{"formula": "single O atom inserted into amorphous Ru80P20", "case": "avg. across cells", "xc": "DFT-r2SCAN", "remark": "not checked against measurements; a learned potential made the glass", "zero-point correction to the activation energy of permeation (from triplet O2 gas) [eV]": 0.02}
{"formula": "single He atom inserted into amorphous Ta4N5", "case": "avg. across cells", "xc": "DFT-r2SCAN", "remark": "not checked against measurements; a cell of the glass isn't fully settled; the settled glass's own saddles weren't calculated, which makes the barrier unsure; a learned potential made the glass", "zero-point correction to the activation energy of permeation (from He gas) [eV]": 0.11, "zero-point correction to the activation energy of diffusion [eV]": 0.03}